Computed values

crystal & symmetry & system & functional & remark & result \\
\hline
Bi2Fe4SO8 & Pm & far pair & r²SCAN+rVV10 & not the ground state; doubtful: it includes the strain energy of another functional's geometry & defect–defect interaction energy (negative if attractive) 0.036 eV \\
Co3NiCu2 & P-6m2, No. 187 & (11-20) slab, 7.4-Å-thick slab & DFT (PBEsol) & - & total magnetic moment per atom 0.90 μB per atom \\